{"formula": "clean α-Al2O3(0001)", "case": "O atom (in Cl2OW; bonded to W) of reacted WOCl4 (split into Cl2OW (on Al and O) and 2 × Cl (on Al)), adsorbed at an areal density of 0.73/nm²", "xc": "HSE06 ΔSCF on r²SCAN+rVV10 geometries", "remark": "not checked against measurements; other products may be lower; less sure, as electrons probably drifted into a level that the hole pulls down", "O 1s XPS chemical shift referenced to the O atom bonded to W in the free WOCl4 molecule [eV]": -2.14}
{"formula": "hydroxylated anatase TiO2(001) at a terminal OH coverage of 4.7 nm⁻²", "case": "surface Ti atom (bonded to 4 O, and to O of the adsorbate; 1.5 Å below the adsorbate-free surface's top heavy atom) beside the adsorbed product of the step OH* + EtOH → OEt* + H2O, adsorbed at an areal density of 0.78/nm²", "xc": "PBEsol ΔSCF on r²SCAN+rVV10 geometries", "remark": "the real surface's full reconstruction is left out; the product may have lower forms; less sure for a transition metal in a compound", "Ti 2p3/2 CLS relative to the substrate component [eV]": -0.28}
{"formula": "diamond cubic Si", "sg": "Fd-3m", "case": "Pt on Si's site next to Zn on Si's site, charge -1, spin 1/2, about Cs symmetry", "xc": "DD-PBE0 on HSE06 geometries", "remark": "sensitive to the k-mesh", "total spin population on the Pt atoms [electrons]": 0.20, "total spin population on the Si atoms [electrons]": 0.77, "total spin population on the Zn atoms [electrons]": 0.02}
{"formula": "YAG (yttrium aluminium garnet)", "sg": "Ia-3d", "case": "Cu replacing Y", "xc": "DFT (r2SCAN)", "remark": "this charge state isn't settled", "shortest Cu–O separation, defect charge +3 [angstrom]": 1.87, "magnitude of the Cu displacement from its lattice site for defect charge +3 [angstrom]": 0.97, "shortest Cu–O separation, defect charge +1 [angstrom]": 1.85, "magnitude of the Cu displacement from its lattice site for defect charge +1 [angstrom]": 0.94, "shortest Cu–O separation, defect charge 0 [angstrom]": 1.86, "magnitude of the Cu displacement from its lattice site for defect charge 0 [angstrom]": 0.90}
{"formula": "tetragonal strontium titanium trioxide", "case": "Ru replacing Ti, 0 charge state, S = 1, near-C1 symmetry", "xc": "PBEsol on HSE06 geometries", "remark": "some of the distortion may be the host's own", "total spin population on the O atoms [electrons]": 0.69, "total spin population on the Ru atoms [electrons]": 1.24, "total spin population on the Sr atoms [electrons]": 0.02, "total spin population on the Ti atoms [electrons]": 0.04}
{"formula": "a single Al adatom on Nb(110)", "xc": "transition-state theory on r²SCAN+rVV10", "remark": "this method missed its lab check on barriers", "k_hop per path along the easiest direction (T = 25 °C) [s⁻¹]": 5.3e+07, "k_hop per path along the easiest direction (T = 100 °C) [s⁻¹]": 5e+08, "k_hop per path along the easiest direction (T = 250 °C) [s⁻¹]": 6.5e+09, "k_hop per path along the easiest direction (T = 400 °C) [s⁻¹]": 2.7e+10}
{"formula": "amorphous gallium-zinc oxide (1:5 Ga:Zn)", "case": "O atom (neighbours Zn at 1.88 Å (which has 3 O), Ga at 1.94 Å (4 O), Zn at 2.13 Å (5 O), Zn at 2.15 Å (4 O); 2.12 Å from the defect) at an O vacancy (charge +2; the missing O was bonded to 4 Zn; nearest metals Zn at 1.9 Å, Zn at 2.0 Å, Zn at 2.3 Å, Zn at 2.4 Å and Ga at 2.9 Å)", "xc": "LAK on r²SCAN geometries", "remark": "such values missed their lab check; a learned potential made the glass", "C_Q(¹⁷O) [MHz]": -1.84, "EFG tensor asymmetry": 0.57}
{"formula": "(101) face of alpha-cristobalite SiO2 carrying 4.9 hydroxyls per square nanometre as single silanols", "case": "C atom (in C3H9O5Si; bonded to 3 H and O; one of 3 alike) of the adsorbed product of the step O-SiMe(OMe)2* + O3 → O-Si(OMe)2(OOOMe)* (earlier: SiMe(OMe)3 binds at O-H and loses OMe as MeOH), adsorbed at an areal density of 0.61/nm²", "xc": "PBEsol ΔSCF on r²SCAN+rVV10 geometries", "remark": "its lab check passed, but had no case like this; the product may have lower forms", "C 1s binding energy (referenced to the vacuum level of the adsorbate-free surface, calibrated to one measured line) [eV]": 292.36}
{"formula": "a-In-Ga-O (In:Ga = 1:5) containing an Cl_i defect", "case": "per-site values, averaged", "xc": "HSE06 + transition-state theory with r²SCAN prefactors", "remark": "a learned potential made the glass; not checked against measurements; a lower hop is often missed; one hop doesn't show how mobile it is", "lg of the lowest-barrier Cl migration-hop rate in s⁻¹, charge -1, at 100 °C": -4.2, "lg of the lowest-barrier Cl migration-hop rate in s⁻¹, charge -1, at 250 °C": 0.7, "lg of the lowest-barrier Cl migration-hop rate in s⁻¹, charge -1, at 400 °C": 3.4}
{"formula": "interstitial H near the interface of amorphous La2O3 on amorphous HfO2", "case": "1.2 Å into the amorphous La2O3 from interface 1, bonded to 1 O at charge +1, bonded to 3 La at charge -1, Fermi level at the VBM of amorphous La2O3, against H2 molecules", "xc": "hybrid DFT (HSE06)", "remark": "one site in one model; includes a wider rearrangement of the stack; not checked against measurements", "defect formation energy E_f for q = +1 [eV]": -3.19}
{"formula": "pristine Ge(100) in the p(2×2) buckled-dimer reconstruction after an uptake of 1.6 HBr nm⁻²", "case": "recoil ejection of Br from the surface, PKA: outermost Br with 1 Br–Ge bond to the surface, direction: outward normal, cell: 1.28 nm², temperature: 0 K", "xc": "r²SCAN molecular dynamics", "remark": "this method missed its lab check on differences between elements' cohesive energies; from the kinematics of one elastic head-on hit from behind, so not a sputtering threshold", "minimum He ion energy needed to transfer the threshold recoil energy [eV]": 20.8, "minimum Ne ion energy needed to transfer the threshold recoil energy [eV]": 5.88, "minimum Ar ion energy needed to transfer the threshold recoil energy [eV]": 4.26, "minimum Kr ion energy needed to transfer the threshold recoil energy [eV]": 3.79, "minimum Xe ion energy needed to transfer the threshold recoil energy [eV]": 4.02, "minimum incident electron energy to transfer the threshold recoil energy [keV]": 123}
{"formula": "Zn/Zr co-substituted wurtzite Al0.75Sc0.25N with cation-site fractions of 8.33% Zn and 8.33% Zr", "case": "zero external stress, single Al28Sc12Zr4Zn4N48 SQS cell, concerted ferroelectric switching via layered hexagonal geometry", "xc": "DFT-PBEsol", "remark": "not checked against measurements", "polarisation switching barrier [meV per formula unit]": 50.6, "energy of the polarization-reversed state with respect to the starting state, for a fixed dopant arrangement [meV per formula unit]": 4.7, "half the switched polarization along c [μC/cm²]": 105.5}
{"formula": "HfSi2(s) formation via HfCl4(g) + 2 SiH4(g) → HfSi2(s) + 2 H2(g) + 4 HCl(g)", "xc": "optB88-vdW//rev-vdW-DF2", "remark": "this method missed its lab check, putting depositions too far uphill", "electronic energy change of the reaction, ΔE [eV]": 4.03, "thermodynamic driving force as ΔG of reaction at 200 °C, each gas at 1 bar [eV]": 2.35, "thermodynamic driving force as ΔG of reaction at 300 °C, each gas at 1 bar [eV]": 2.02, "thermodynamic driving force as ΔG of reaction at 400 °C, each gas at 1 bar [eV]": 1.68}
{"formula": "3C-carborundum", "sg": "F-43m", "case": "Cu replacing Si, defect charge -1, spin moment 2 μB, concentration 1·10²⁰ cm⁻³, RTA solution at T = 300 K, neglecting scattering by free electrons and holes", "xc": "HSE06 (partly with r²SCAN force constants) + T-matrix and Boltzmann transport", "remark": "the same calculation in r2SCAN missed its lab check on dopants that give free carriers; the defect's scattering is probably a little low; leaves out scattering by the defect's spin or reorientation; may not be converged in the phonon mesh; rough, as its electronic state depends on the k-points", "50% accumulation frequency of the lattice thermal conductivity [THz]": 3.7, "phonon mean free path at 50% cumulative thermal conductivity [nm]": 120}
{"formula": "reaction of adsorbed AlCl2 with adsorbed CuCl to form adsorbed AlCl3 and an adsorbed copper atom on Al/Cu-terminated η2-CuAl(001), with cell axes ordered b < c < a", "xc": "optB88-vdW//rev-vdW-DF2", "remark": "this method puts whole depositions too far uphill", "reaction energy with each species adsorbed separately [eV]": 0.02}
{"formula": "O vacancy close to the o-HfO2(100)/a-SiO2 heterointerface", "case": "0.3 Å into the orthorhombic HfO2 from interface 2, at a site bonded to 2 Hf + 1 Si, Fermi level at the VBM of orthorhombic HfO2, against O2 molecules", "xc": "DFT (r2SCAN)", "remark": "one site in one model; not checked against measurements", "defect formation energy E_f for q = 0 [eV]": 5.80, "defect formation energy E_f for q = -1 [eV]": 10.15, "defect formation energy E_f for q = -2 [eV]": 14.86}
{"formula": "amorphous Ta2O5", "case": "reaction Ta-O + H2S → Ta-SH + H-O of one molecule with one Ta-O bond, at one 1.94 Å bond picked for a low product, with the attacked Ta bonded to 6 O, and the leaving O to 2 Ta at an angle of 133° to the bond", "xc": "PBE0-D3(BJ) on r²SCAN+rVV10 geometries", "remark": "a learned potential made the glass; the attacked bond doesn't fully break; a higher saddle may lie on the way", "calculated band gap Eg at Γ for the transition structure [eV]": 4.66}
{"formula": "splitting of an acac ligand from adsorbed Ru(acac)3, giving adsorbed Ru(acac)2 and co-adsorbed acac, on the ruthenium (10-15) surface precovered with 1.2 acac per square nanometre", "case": "1.69 nm² cell, acac: acetylacetonate", "xc": "harmonic transition-state theory on rev-vdW-DF2", "remark": "this method missed its lab check on clean surfaces' barriers; the barrier may be far too high, as the path may not begin at the reactant's lowest pose; may be too fast, as any rise to the separated fragments isn't counted", "log10 of the forward rate coefficient in s⁻¹ at 200 °C": 7.6, "log10 of the forward rate coefficient in s⁻¹ at 300 °C": 8.7, "log10 of the forward rate coefficient in s⁻¹ at 400 °C": 9.5, "log10 of the unblocked reaction probability per gas-surface encounter at 300 °C (no blocking by the layer)": 0.0}
{"formula": "beta-gallium sesquioxide", "case": "Sr replacing Ga, octahedral Ga site, -1 charge state, free-carrier scattering neglected, defect concentration 1×10²⁰ cm⁻³, directionally averaged", "xc": "PBEsol (partly with r²SCAN force constants) + T-matrix and Boltzmann transport", "remark": "the same calculation in r2SCAN missed its lab check on dopants that give free carriers; the defect's scattering is probably a little low", "κ_lat at 300 K with boundary scattering (L = 20 nm) [W m-1 K-1]": 4.93, "κ_lat at 300 K with boundary scattering (L = 100 nm) [W m-1 K-1]": 7.31, "κ_lat at 300 K with boundary scattering (L = 1000 nm) [W m-1 K-1]": 10.5}
{"formula": "reaction CoCp(CO)2* → CoCp(CO)* + CO* on Co/Si-terminated CoSi(100) precovered with 6.4 Cl per nm²", "case": "lateral cell area: 1.56 nm²", "xc": "rev-vdW-DF2", "remark": "this method missed its lab check on clean surfaces' barriers; the barrier may be too high, as the path starts above the reactants' lowest state", "transition-state destabilization relative to the clean surface, both energies referenced to the gas (positive = less stable) [eV]": 1.62}
{"formula": "isolated slab with 6 metal-atom layers built from bulk P42/nmc Hf0.5Zr0.5O2 in the (001) orientation", "case": "indices defined for lattice constants 3.6, 3.6, 5.2 Å, hafnium and zirconium occupying alternate planes, double-sided adsorption with 1 NH3 per side in a 26 Å² cell", "xc": "HSE06 on r²SCAN+rVV10 geometries", "remark": "not checked against measurements; the film left that phase as it relaxed, and what it became depends on the search; the bare film is only metastable", "[E(slab + n NH3) − E(bare slab) − n E(NH3)]/n [eV]": -1.437}
{"formula": "Si-Si bond oxidation by Br2 in water (silicon cluster model Si(SiH3)(OH)2-SiH3)", "case": "oxidation in a single elementary step, 1 molar etchant, 3 more waters included explicitly", "xc": "ωB97M-V/SMD//B3LYP-D4", "remark": "this method missed its lab check; the change with temperature is unreliable", "ΔG‡ at 80 °C (maximum rise in G from the reactants or any prior minimum) [kJ mol⁻¹]": 81.7, "log10 of the reaction rate per bond in 1/s from the Eyring equation at 80 °C with 1 M etchant": 0.8}
{"formula": "amorphous indium-zinc oxide (2:1 In:Zn)", "case": "O atom (bonded to 3 In and 1 Zn; 3.46 Å from the defect) at interstitial H (charge +1; as a hydroxyl; nearest metals Zn at 2.3 Å, In at 2.6 Å, In at 2.7 Å, In at 2.7 Å and In at 2.8 Å)", "xc": "HSE06 on r²SCAN geometries", "remark": "such values missed their lab check; a learned potential made the glass; the structure isn't a minimum in HSE06; the sign means little, as η is near 1", "C_Q(¹⁷O) [MHz]": -1.53}
{"formula": "beta-trisilicon tetranitride", "case": "B-Al pair (B_Si–Al_Si), charge -1, spin 1/2, about Cs symmetry, nucleus: Si with 4 N at 1.73 to 1.74 Å, 3.39 Å from the atom with the most spin, mean of 2 alike", "xc": "r²SCAN on HSE06 geometries", "remark": "the isotropic part lacks core polarization", "²⁹Si Fermi contact term [MHz]": 3.23, "²⁹Si anisotropic HFCC A_aniso (A∥ = A_iso + 2A_aniso) [MHz]": -0.49}